Calculated properties

TaNbW6 (P4/mmm), +1% biaxial strain in the (001) plane; DFT (r2SCAN); strain energy: 5.066 meV/atom; avg. in-plane stress (+ = tension): 5.253 GPa
Y6ScInN8 (yttrium scandium indium nitride) (P2/m), -1.6% uniaxial strain along [100]; PET-OMat-S (machine-learned potential); strain energy: 2.989 meV/atom; uniaxial stress (+ tensile, − compressive): -4.276 GPa
Ba2TiSnO6 (barium titanium tin oxide) (P4/mmm), +0.75% uniaxial strain along [001]; DFT (PBEsol); strain energy: 0.509 meV/atom; uniaxial stress (+ tensile, − compressive): 1.833 GPa
ordered Ge0.875Si0.125 (P-4m2), -1.6% biaxial strain in the (001) plane; DFT (PBEsol); strain energy: 4.831 meV/atom; avg. in-plane stress (+ = tension): -2.210 GPa
3R-copper(I) gallium oxide, +2.25% shear strain between [1-100] and [0001]; PET-MAD-S 1.6 (machine-learned potential); strain energy: 0.591 meV/atom; tangential stress: 0.783 GPa
Ba2TaO4 (I4/mmm), +1.6% uniaxial strain along [001], other dimensions held; MACE-MPA-0 (machine-learned potential); strain energy: 1.129 meV/atom; uniaxial stress (+ tensile, − compressive): 1.179 GPa
IrCu4Ag intermetallic (P3m1), +2% uniaxial strain along [11-20]; SevenNet-l3i5 (machine-learned potential); strain energy: 2.157 meV/atom; uniaxial stress (+ tensile, − compressive): 2.444 GPa
RhBa3C3N3 (P63/m), +0.8% uniaxial strain along [11-20]; PET-OMat-S (machine-learned potential); strain energy: 0.294 meV/atom; uniaxial stress (+ tensile, − compressive): 0.553 GPa